MoCl<sub>5</sub> on O/Mo(110) at an O precoverage of 10.7 atoms/nm², surface cell area 1.12 nm² by rev-vdW-DF2 (remark: the layer rearranges into a higher form than its reference, and a lower one may exist; it may split as it lands; the layer has a lower arrangement that the search missed) => net Bader charge on the adsorbate -0.60 e, work function change on adsorption 0.43 eV, highest harmonic wavenumber of the adsorbate 367 cm-1
HfCp2Me2 adsorbed on Si(100)-(2×1), with one H on each dimer atom, coverage 0.85 per nm², intact by r²SCAN+rVV10 => net Bader charge on the adsorbate -0.01 e, vacuum level shift on adsorption -0.13 eV
Al(acac)(CH3) adsorbed on Al-terminated RuAl(100), acac: acetylacetonate by rev-vdW-DF2 => net Bader charge on the adsorbate -1.16 e, work function change on adsorption (one adsorbate per 1.07 nm²) 0.10 eV, highest harmonic wavenumber of the adsorbate 3049 cm-1
hexafluoroacetylacetone (enol) adsorbed on bare C54-TiSi2(001), coverage 0.64 × 10¹⁴ cm⁻², molecular state by r²SCAN+rVV10 (remark: the thin slab distorts; the surface is metastable, as it has a lower form) => net Bader charge on the adsorbate -1.49 e, work function change on adsorption 0.09 eV
HCl on O/Ir(111) at an O precoverage of 5.8 atoms/nm², surface cell area 1.03 nm² by rev-vdW-DF2 (remark: an adsorbed state may be short-lived) => net Bader charge on the adsorbate 0.14 e, work function change on adsorption -0.47 eV, highest harmonic wavenumber of the adsorbate 2566 cm-1
OCCHCO on Ru(10-11) by rev-vdW-DF2 => net Bader charge on the adsorbate -1.28 e, work function change on adsorption (one adsorbate per 0.93 nm²) 0.04 eV, highest harmonic wavenumber of the adsorbate 3030 cm-1
HNMe2 adsorbed on bare bixbyite Y2O3(111), coverage 0.52 per nm², intact by r²SCAN+rVV10 => net Bader charge on the adsorbate 0.00 e, vacuum level shift on adsorption -0.32 eV
CF4 adsorbed on fluorinated monoclinic HfO2(001), with 7.6 bridging F per nm², coverage 0.95 per nm², intact by r²SCAN+rVV10 (remark: one of several forms of this termination; the surface is metastable, as it has a lower form) => net Bader charge on the adsorbate 0.00 e, vacuum level shift on adsorption -0.35 eV
RuO4 adsorbed on bare bixbyite In2O3(111), coverage 0.56 per nm², intact by r²SCAN+rVV10 (remark: the gap nearly closes, so it's sensitive to the cell and method) => net Bader charge on the adsorbate -0.19 e, vacuum level shift on adsorption 0.07 eV
HfCl4 adsorbed on bare Re(0001), coverage 0.95 per nm², intact by r²SCAN+rVV10 => net Bader charge on the adsorbate -0.59 e, work function change on adsorption -0.47 eV
XeF<sub>2</sub>/a-Al<sub>2</sub>O<sub>3</sub> (7.2 F nm⁻²), coverage 0.90 × 10¹⁴ cm⁻², molecular state by r²SCAN+rVV10 (remark: one small patch, and a learned potential made the glass; the surface is metastable, as it has a lower form; at best metastable, as a reacted form is lower in r2SCAN+rVV10) => net Bader charge on the adsorbate 0.01 e, vacuum level shift on adsorption -0.86 eV
Al-terminated Al<sub>3</sub>Ta(110) with an adsorbed B atom by rev-vdW-DF2 => net Bader charge on the adsorbate -2.13 e, work function change on adsorption (one adsorbate per 1.4 nm²) 0.13 eV, highest harmonic wavenumber of the adsorbate 492 cm-1
SiCl<sub>4</sub> adsorbed on the bare (0001) facet of Co, coverage 1.19 × 10¹⁴ cm⁻², molecular state by r²SCAN+rVV10 (remark: at best metastable, as a reacted form is lower in r2SCAN+rVV10) => net Bader charge on the adsorbate -0.04 e, work function change on adsorption -0.59 eV, magnitude of the adsorbate's Hirshfeld spin moment 0.04 μB
Ru(acac)3 adsorbed on hydroxylated monoclinic ZrO2(-111), with 4.5 bridging OH per nm², coverage 0.56 × 10¹⁴ cm⁻², molecular state by r²SCAN+rVV10 (remark: partly dissociated, with a bond stretched by over 18%; a bond of the surface opens) => net Bader charge on the adsorbate -0.13 e, vacuum level shift on adsorption -0.80 eV, magnitude of the adsorbate's Hirshfeld spin moment 0.98 μB
adsorbed CHCHCHCHC on the Al-terminated γ-TiAl(110) surface by rev-vdW-DF2 => net Bader charge on the adsorbate -3.26 e, work function change on adsorption (one adsorbate per 1.37 nm²) -0.26 eV, highest harmonic wavenumber of the adsorbate 3070 cm-1
AlCl3 on clean Pt(111), coverage 0.94 per nm², intact by r²SCAN+rVV10 => net Bader charge on the adsorbate 0.34 e, work function change on adsorption 0.25 eV